- chantalite (CaAl2SiO4(OH)4): DFT (r2SCAN) mh* (ab plane) 6.2 m0, m*h,∥c 18 m0
- monoclinic Rb2Tc3Se6 [C2/c]: r2SCAN+rVV10 b-axis hole effective mass 0.66 m0, hole mass 2° off the ab-plane normal 4.2 m0, hole effective mass at 2° from the a axis 30 m0
- monoclinic ordered Cs0.4Rb0.6F [C2/m]: DFT (r2SCAN) b-axis hole effective mass 12 m0, effective mass of holes normal to the (100) plane 25 m0, m*h,∥c 33 m0
- HoOF [R-3m]: DFT (r2SCAN) mh* (ab plane) 1.9 m0
- orthorhombic Li2CuBr3 [Imm2]: DFT (r2SCAN) a-axis hole effective mass 1.1 m0, m*h,∥c 26 m0
- triclinic C24H38N6O4P2PdS4 [P-1]: r2SCAN+rVV10 effective hole mass 19° away from the [011] direction 21 m0
- tetragonal TlMnBr2Cl [P4/mmm]: r2SCAN+U+rVV10 mh* (ab plane) 1.4 m0, m*h,∥c 3.1 m0
- orthorhombic silver nitrite (AgNO2) [Imm2]: r2SCAN+rVV10 m*h,∥c 1.2 m0, b-axis hole effective mass 1.7 m0, a-axis hole effective mass 2.8 m0
- orthorhombic SrCuZn2F8 [Cmmm]: DFT (r2SCAN) b-axis hole effective mass 1.5 m0, a-axis hole effective mass 34 m0
- orthorhombic C6H9FO4 [P2_12_12_1]: r2SCAN+rVV10 m*h,∥c 8.9 m0, a-axis hole effective mass 9.4 m0, b-axis hole effective mass 9.4 m0
- Sr8Sb5Br [I-4]: r2SCAN+rVV10 mh* (ab plane) 0.57 m0, m*h,∥c 0.84 m0
- orthorhombic NaAlP2S6 [Fdd2]: DFT (r2SCAN) m*h,∥c 2.3 m0, b-axis hole effective mass 4.6 m0, a-axis hole effective mass 6.1 m0
- orthorhombic Na2AgSb [Cmcm]: r2SCAN+rVV10 a-axis hole effective mass 0.39 m0, m*h,∥c 0.45 m0, b-axis hole effective mass 1.3 m0
- monoclinic Cd2MnSe3 [Cc]: r2SCAN+rVV10 b-axis hole effective mass 1.0 m0, a-axis hole effective mass 1.3 m0, hole effective mass mh* normal to the (001) plane 4.1 m0
- hexagonal CsTbS2 [P6_3/mmc]: r2SCAN+rVV10 mh* (ab plane) 0.88 m0, m*h,∥c 10 m0
- monoclinic AgBiGe2O6 [C2/c]: DFT (r2SCAN) effective hole mass 28° away from the [101] direction 2.5 m0, b-axis hole effective mass 4.2 m0, effective hole mass 7° away from the [10−1] direction 5.3 m0